First-principles data

MgO (Fm-3m), N on O's site next to a vacancy of Mg, charge -2, spin 1/2, about C4v symmetry, nucleus: Mg with 5 O at 2.07 to 2.11 Å and 1 N at 2.10 Å, 2.1 Å from the atom with the most spin by r²SCAN on HSE06 geometries -> e²qQ/h for ²⁵Mg 0.77 MHz, atomic spin population (Voronoi partitioning) 0.055 electrons
α-quartz SiO2, complex of a Mg-for-Si substitution and an interstitial H atom, charge 0, spin 1/2, about C1 symmetry, nucleus: Mg with 4 O at 1.80 to 1.99 Å, part of the defect, 1.89 Å from the atom with the most spin by DD-PBE0 on HSE06 geometries -> e²qQ/h for ²⁵Mg -20.7 MHz, atomic spin population (Voronoi partitioning) -0.012 electrons